Simulation summary

We ran r2SCAN+rVV10 on the band of the bend of OH bonded to two Zn (mixed with the bend of OH bonded to Ga and Zn; the higher in wavenumber of 2 such; 2 modes per cell) at the reacting site after the step O-H* + O-AlCl2* → (O)2AlCl* + HCl (earlier: AlCl3 monomer binds at O-H and loses Cl as HCl) on amorphous InGaZnO4 surface model (OH coverage = 6.9 nm⁻²) (1.2 nm² cell) (remark: such values missed their lab check in r2SCAN+rVV10; one small patch, and a learned potential made the glass; other bonds also changed, which the equation doesn't show; the product may have lower forms) and found that its harmonic wavenumber of the band's lowest mode is 812 cm-1 and its harmonic wavenumber of the band's highest mode is 843 cm-1.

When the band of the Si-N stretch of NH2 bonded to Si (2 modes per cell) at the reacting site after the step N-H* + HfCp(NMe2)3 → N-Hf(C5H5)(NMe2)2* + HNMe2 on (0001) face of beta-Si3N4 carrying 6.0 NH2 sites and 6.0 NH sites per nm² (1.5 nm² cell) is calculated with r2SCAN+rVV10 (remark: such values missed their lab check in r2SCAN+rVV10; the product may have lower forms), the harmonic wavenumber of the band's lowest mode is 846 cm-1 and the harmonic wavenumber of the band's highest mode is 855 cm-1.

When the band of the bend of OH bonded to two Hf (the lower in wavenumber of 2 such; 3 modes per cell) at the reacting site before the step N-H* + HfCl4 → N-HfCl3* + HCl on monoclinic HfO2(001) after amination, bearing bridging NH2 at 3.8 nm⁻² and bridging OH at 3.8 nm⁻² (1.1 nm² cell) is calculated with r2SCAN+rVV10 (remark: such values missed their lab check in r2SCAN+rVV10), the harmonic wavenumber of the band's lowest mode is 844 cm-1 and the harmonic wavenumber of the band's highest mode is 848 cm-1.

We ran r2SCAN+rVV10 on the band of the rock of CH3 bonded to N (mixed with the antisymmetric N-C stretch of CH3 bonded to N; the 3rd highest in wavenumber of 3 such; 2 modes per cell) at the reacting site after the step SiMe3(NMe2) → SiMe3* + NMe2* on W(110)-(2×1)-O with O in threefold hollows at half-monolayer coverage (1.1 nm² cell) (remark: such values missed their lab check in r2SCAN+rVV10; the product may have lower forms) and found that its harmonic wavenumber of the band's lowest mode is 1081 cm-1 and its harmonic wavenumber of the band's highest mode is 1102 cm-1.

When the band of the antisymmetric C-H stretch of CH3 bonded to O (6 modes per cell) at the reacting site after the step O-H* + Si(nPr)(OMe)3 → O-Si(OMe)3* + C3H8 on SiO2(101) (α-cristobalite, 4.9 single silanols/nm²) (1.6 nm² cell) is calculated with r2SCAN+rVV10 (remark: such values missed their lab check in r2SCAN+rVV10; the product may have lower forms), the harmonic wavenumber of the band's lowest mode is 3078 cm-1 and the harmonic wavenumber of the band's highest mode is 3149 cm-1.

We ran r2SCAN+rVV10 on the band of the wag of CH2 bonded to C and Ir (mixed with the rock of CH3 bonded to C; 2 modes per cell) at the reacting site after the step ZnEt* → Zn* + Et* (earlier: ZnEt2 dissociates at its bond to Et) on pristine Ir(111) (1.0 nm² cell) (remark: such values missed their lab check in r2SCAN+rVV10; noisy force constants; the product may have lower forms) and found that its harmonic wavenumber of the band's lowest mode is 1157 cm-1 and its harmonic wavenumber of the band's highest mode is 1161 cm-1.

We ran r2SCAN+rVV10 on the band of the bend of SiH bonded to three Si (2 modes per cell) at the reacting site before the step Cl* + H* → HCl(g) (at two top atoms that face each other across a trough (Ge-Cl and Ge-H)) on otherwise H-terminated Si(110) (1.3 nm² cell) and found that its harmonic wavenumber of the band's lowest mode is 616 cm-1 and its harmonic wavenumber of the band's highest mode is 633 cm-1.

We ran r2SCAN+rVV10 on the band of the in-plane vibration of H bonded to three Ru (2 modes per cell) at the reacting site after the step Pt(MeCp)Me3 → C9H15Pt* + H* (Pt(MeCp)Me3 dissociates at a C-H bond of the ring's methyl) on pristine Ru(0001) (1.0 nm² cell) (remark: such values missed their lab check in r2SCAN+rVV10; the product may have lower forms) and found that its harmonic wavenumber of the band's lowest mode is 706 cm-1 and its harmonic wavenumber of the band's highest mode is 735 cm-1.

When the band of the symmetric C-H stretch of CH3 bonded to C (3 modes per cell) at the reacting site after the step Si-H* + Hf(NEtMe)4 → Si-Hf(NEtMe)3* + HNEtMe on H/Si0.5Ge0.5(100)-(2×1) with two H per dimer (one on each atom) (1.2 nm² cell) is calculated with r2SCAN+rVV10 (remark: one random arrangement of the alloy; the product may have lower forms), the harmonic wavenumber of the band's lowest mode is 3010 cm-1 and the harmonic wavenumber of the band's highest mode is 3016 cm-1.

When the band of the bend of OH bonded to two Al and Hf (the lower in wavenumber of 2 such; 2 modes per cell) at the reacting site before the step O-H* + O-Hf(OH)3* → (O)2Hf(OH)2* + H2O (earlier: HfCl4 binds at O-H and loses Cl as HCl, then H2O replaces the grafted group's Cl with OH, releasing HCl (three times)) on hydroxylated α-Al2O3(0001), with 15.3 bridging OH per nm² (1.4 nm² cell) is calculated with r2SCAN+rVV10 (remark: such values missed their lab check in r2SCAN+rVV10; less sure, as it couples to atoms that were held), the harmonic wavenumber of the band's lowest mode is 860 cm-1, the harmonic wavenumber of the band's highest mode is 869 cm-1, the harmonic wavenumber (as seen by a field normal to the surface) is 860 cm-1 and the harmonic wavenumber (as seen by a field parallel to the surface) is 866 cm-1.